1. TaCl4 (space group C2/m), at 300 K: r2SCAN+rVV10 frequency below which heat is carried (50%) 46 cm-1, frequency below which heat is carried (90%) 125 cm-1